First-principles data

compound  symmetry  case  functional  result  measured
tetragonal Fe₂Be₂Si  #139  non-spin-polarized  r2SCAN  calculated density 5.69 g/cm^3; crystal binding energy relative to isolated atoms 4.38 eV per atom; electronic DOS g(EF) 1.09 per eV per atom  -
LaAg2Sn  Fm-3m  -  PBE  calculated density 8.23 g/cm^3; crystal binding energy relative to isolated atoms 3.53 eV per atom; electronic DOS g(EF) 0.47 per eV per atom  -
Li3Ni5Si2  R-3m  -  r2SCAN  calculated density 5.93 g/cm^3; crystal binding energy relative to isolated atoms 4.10 eV per atom; electronic DOS g(EF) 0.349 per eV per atom  -
monoclinic RbBr₇  #8  -  r2SCAN+rVV10  calculated density 3.72 g/cm^3; crystal binding energy relative to isolated atoms 1.90 eV per atom  -
monoclinic RbBeP  #11  -  r2SCAN+rVV10  calculated density 2.72 g/cm^3; crystal binding energy relative to isolated atoms 3.30 eV per atom  -
monoclinic Y₅Re₂O₁₂  #12  -  r2SCAN  calculated density 6.74 g/cm^3; energy above the convex hull of competing phases -16 meV atom⁻¹; crystal binding energy relative to isolated atoms 6.86 eV per atom  -
TlF-I  P4/nmm  -  r2SCAN+rVV10  calculated density 8.66 g/cm^3; crystal binding energy relative to isolated atoms 3.49 eV per atom  TlF (Pbcm): density 8.36 g/cm³ (293 K), cohesive energy 582 kJ/mol (heats of formation)
arsenopyrite-type FeAsSe  -  -  PBEsol  calculated density 7.61 g/cm^3  density 7.24 g/cm³ (arsenopyrite type, 298 K, X-ray density)
monoclinic Rb₂U₂O₇  #11  -  r2SCAN+rVV10  calculated density 6.61 g/cm^3; crystal binding energy relative to isolated atoms 6.13 eV per atom  -
tetragonal Tl₂PdBr₄  #123  -  r2SCAN+rVV10  calculated density 5.95 g/cm^3; energy above the convex hull of competing phases 10 meV atom⁻¹; crystal binding energy relative to isolated atoms 2.87 eV per atom  -
rhombohedral Li₇N₂F  #166  -  r2SCAN  calculated density 1.86 g/cm^3; energy above the convex hull of competing phases 73 meV atom⁻¹; crystal binding energy relative to isolated atoms 3.07 eV per atom  -
hexagonal K₃FeTe₂O₉  #194  -  r2SCAN  calculated density 4.80 g/cm^3; energy above the convex hull of competing phases 7 meV atom⁻¹; crystal binding energy relative to isolated atoms 4.00 eV per atom  -
rhombohedral Pb₂Mg(BO₃)₂  #166  -  r2SCAN+rVV10  calculated density 7.31 g/cm^3; energy above the convex hull of competing phases 25 meV atom⁻¹; crystal binding energy relative to isolated atoms 5.68 eV per atom  -
triclinic Ba₂Gd₃H₁₃  #1  -  PBE  calculated density 5.64 g/cm^3; energy above the convex hull of competing phases 32 meV atom⁻¹; crystal binding energy relative to isolated atoms 2.99 eV per atom  -
LiMnO2  P-1  -  r2SCAN+U+rVV10  calculated density 3.77 g/cm^3; energy above the convex hull of competing phases 106 meV atom⁻¹  LiMnO2 (orthorhombic, Pmmn): density 4.2 g/cm³
K4MnAsCl3  P4/nmm  -  PBE  calculated density 2.41 g/cm^3; energy above the convex hull of competing phases 13 meV atom⁻¹; crystal binding energy relative to isolated atoms 3.07 eV per atom  -
orthorhombic K₂Ru₃BeP₄  #21  -  r2SCAN+rVV10  calculated density 4.39 g/cm^3; energy above the convex hull of competing phases 89 meV atom⁻¹; crystal binding energy relative to isolated atoms 4.57 eV per atom; electronic DOS g(EF) 0.43 per eV per atom  -
monoclinic Tl₂CO₃·H₂O  #5  -  r2SCAN  calculated density 6.29 g/cm^3; energy above the convex hull of competing phases 33 meV atom⁻¹; crystal binding energy relative to isolated atoms 4.22 eV per atom  -
triclinic Ga₆P₇H₃  #1  -  r2SCAN  calculated density 3.65 g/cm^3; energy above the convex hull of competing phases 32 meV atom⁻¹; crystal binding energy relative to isolated atoms 3.35 eV per atom  -
Ca3Pa2Si10  R-3m  -  r2SCAN  calculated density 4.43 g/cm^3; energy above the convex hull of competing phases 75 meV atom⁻¹; crystal binding energy relative to isolated atoms 4.77 eV per atom; electronic DOS g(EF) 0.59 per eV per atom  -
hexagonal LiBaBi  #194  -  r2SCAN  calculated density 5.81 g/cm^3; energy above the convex hull of competing phases -67 meV atom⁻¹; crystal binding energy relative to isolated atoms 3.00 eV per atom  -
NbO2I  Pnma  -  r2SCAN+rVV10  calculated density 4.94 g/cm^3; energy above the convex hull of competing phases 49 meV atom⁻¹; crystal binding energy relative to isolated atoms 5.67 eV per atom  -
CsPO3  P21/c  -  r2SCAN  calculated density 3.77 g/cm^3; crystal binding energy relative to isolated atoms 4.97 eV per atom  -
orthorhombic LuWN₃  #33  -  r2SCAN  calculated density 11.41 g/cm^3; energy above the convex hull of competing phases 28 meV atom⁻¹; crystal binding energy relative to isolated atoms 6.49 eV per atom  -